{"compound": "MgMn2Se3", "space_group": "Immm", "system": "(101) face, terminated by MnSe over MgSe", "method": "r²SCAN", "site-projected magnetic moment of the outermost Mn atoms [μ_B]": 4.28}
{"compound": "monoclinic zirconia", "space_group": "P21/c", "system": "C–C complex (CO–CO)", "method": "r²SCAN", "remark": "a level of C_O–C_O may be missing", "metastable (5+/4+) thermodynamic transition level above the valence band edge [eV]": 0.35, "metastable (4+/3+) thermodynamic transition level above the valence band edge [eV]": 2.52, "metastable (3+/2+) thermodynamic transition level above the valence band edge [eV]": 0.46, "metastable (0/−) thermodynamic transition level above the valence band edge [eV]": 3.26, "metastable (−/2−) thermodynamic transition level above the valence band edge [eV]": 3.35, "metastable (3−/4−) thermodynamic transition level above the valence band edge [eV]": 2.91}
{"compound": "Ba5BiIn2", "space_group": "I4/mcm", "system": "(001) face, terminated by a half-occupied layer of Bi over 2 Ba", "method": "r²SCAN", "surface relaxation Δz of the outer Bi atoms (relative to the slab center, outward positive) [Å]": -0.64}
{"compound": "4H-ZnS", "space_group": "P63mc", "system": "(10-10) surface, ending in ZnS over Zn2S2, from the bulk band edges", "method": "HSE", "VBM depth below vacuum [eV]": 6.81, "observed": "ZnS (phase not stated): ionisation energy = 7.5 eV"}
{"compound": "O6RhRuSr2", "space_group": "R-3", "system": "(10-14) face, terminated by 2 O over Sr2RhRuO2", "method": "r²SCAN", "E − E_VBM of occupied surface states [eV]": 0.12, "mean in-plane tensile surface stress [N/m]": 0.4}
{"compound": "As3In4P", "space_group": "P-43m", "system": "(110) face, terminated by In2AsP over In2As2, from the bulk band edges", "method": "r2SCAN+rVV10", "CBM depth below vacuum [eV]": 4.81}
{"compound": "Al3Cl12Dy", "space_group": "P3112", "system": "Mg on the Dy site (MgDy)", "method": "HSE", "remark": "4f levels left out", "(+/0) thermodynamic transition level above the valence band edge [eV]": 0.35, "(+/0) thermodynamic transition level below the conduction band edge [eV]": 5.36, "(0/−) thermodynamic transition level above the valence band edge [eV]": 1.13, "(0/−) thermodynamic transition level below the conduction band edge [eV]": 4.58}
{"compound": "Fe5Si", "space_group": "P-3m1", "system": "(01-12) surface, ending in Fe5Si over Fe5Si", "method": "r²SCAN", "surface relaxation Δz of the outer Si atoms (relative to the slab center, outward positive) [Å]": -0.04}
{"compound": "Ca2HfN4Sn", "space_group": "P2/m", "system": "(10-1) face, terminated by N over CaSn, from the bulk band edges", "method": "HSE", "CBM depth below vacuum [eV]": 1.98}
{"compound": "T2-Al2C2Mg", "space_group": "P-3m1", "system": "C self-interstitial (C_i)", "method": "r2SCAN with HSE06 band edges", "(2+/+) thermodynamic transition level above the valence band edge [eV]": 0.71, "(2+/+) thermodynamic transition level below the conduction band edge [eV]": 1.79, "(+/0) thermodynamic transition level above the valence band edge [eV]": 1.05, "(+/0) thermodynamic transition level below the conduction band edge [eV]": 1.44, "(0/−) thermodynamic transition level above the valence band edge [eV]": 1.58, "(0/−) thermodynamic transition level below the conduction band edge [eV]": 0.92}
{"compound": "As4Ca3Cu2Zn2", "space_group": "P-3m1", "system": "vacant Cu site (VCu)", "method": "r2SCAN with HSE06 band edges", "remark": "Its formation energy is below zero at every Fermi level, so either the crystal takes up this defect in bulk, or a competing phase that would limit it isn't listed", "(0/−) thermodynamic transition level above the valence band edge [eV]": 0.01, "(0/−) thermodynamic transition level below the conduction band edge [eV]": 0.66}
{"compound": "CdBeSe2", "space_group": "Pna21", "system": "interstitial Be", "method": "r2SCAN with HSE06 band edges", "remark": "further charges may be stable", "luminescence band width at 300 K for capture of a hole by the defect with charge +1 [eV]": 0.47}
{"compound": "Al2SiTe", "space_group": "I-42d", "system": "interstitial H, in the growth that favours it most", "method": "r2SCAN+rVV10 with HSE06 band edges", "formation energy (charge +1, Fermi level at VBM) [eV]": 0.63, "formation energy (charge -1, Fermi level at VBM) [eV]": 2.17}
{"compound": "orthorhombic palladium monogermanide", "system": "dilute solid solution of molybdenum", "method": "r²SCAN", "remark": "it replaces Pd; with a chemical potential of -0.84 eV for the replaced atom", "solution enthalpy referenced to the pure solute element [eV]": 0.33}
{"compound": "skutterudite CeP12Ru4", "system": "(100) face, terminated by CeP4 over 4 P, from the bulk band edges", "method": "r²SCAN", "CBM depth below vacuum [eV]": 4.36}
{"compound": "La4Rh3", "space_group": "I-43d", "system": "dilute solid solution of silicon", "method": "r²SCAN", "remark": "it replaces Rh; with a chemical potential of -1.44 eV for the replaced atom", "solution enthalpy referenced to the pure solute element [eV]": -1.10}
{"compound": "Ba2Cl2Cu3O4", "space_group": "I4/mmm", "system": "(103) face, terminated by a half-occupied layer of Cu over O2Cl", "method": "r²SCAN", "surface relaxation Δz of the outer Cu atoms (relative to the slab center, outward positive) [Å]": 0.02}
{"compound": "SnS2 (tin disulfide)", "space_group": "Fd-3m", "system": "Al on the Sn site (AlSn)", "method": "DD-RSH-CAM", "(+/−) thermodynamic transition level above the valence band edge [eV]": 0.92, "(+/−) thermodynamic transition level below the conduction band edge [eV]": 1.58}
{"compound": "delafossite AgO2Rh", "space_group": "R-3m", "system": "H in an interstitial position (H_i)", "method": "HSE", "remark": "further charges may be stable", "(+/−) thermodynamic transition level above the valence band edge [eV]": 1.51, "(+/−) thermodynamic transition level below the conduction band edge [eV]": 0.60}
{"compound": "CrNpSe4", "space_group": "P2/m", "method": "r2SCAN+rVV10", "convex hull distance ΔE_hull [meV per atom]": 136, "cohesive energy of the solid [eV atom⁻¹]": 4.29, "mass per unit volume [g/cm^3]": 6.69, "ΔHf (incl. SOC) [eV atom⁻¹]": -1.057}
{"compound": "Ge2SeS", "space_group": "Pmc21", "system": "N on Se's site, in the growth that favours it most", "method": "r2SCAN+rVV10 with HSE06 band edges", "remark": "further charges may be stable", "defect formation energy at mid-gap [eV]": 1.65}
{"compound": "Sr2TaN3", "space_group": "C2/c", "system": "Sr vacancy, site 8f at 0.24 0.2 0.86", "method": "r2SCAN with HSE06 band edges", "remark": "further charges may be stable", "(0/2−) thermodynamic transition level above the valence band edge [eV]": 1.03, "(0/2−) thermodynamic transition level below the conduction band edge [eV]": 2.48}
{"compound": "Mg2N2Zn", "space_group": "I4/mmm", "system": "Cr on the Mg site (CrMg), in equilibrium with the phases into which the crystal would decompose", "method": "r2SCAN with HSE06 band edges", "remark": "further charges may be stable", "formation energy (charge +4, Fermi level at VBM) [eV]": 0.14, "formation energy (charge +3, Fermi level at VBM) [eV]": -0.57, "formation energy (charge +2, Fermi level at VBM) [eV]": -0.31}
{"compound": "ZnSi0.75Ge0.25N2", "space_group": "Pna21", "system": "random solid solution", "method": "r²SCAN", "heat of mixing [meV per atom]": 5.4, "solid-solution interaction parameter W [eV per shared site]": 0.115, "mass per unit volume [g/cm^3]": 5.23, "volume expansion relative to Vegard's rule [%]": 0.0}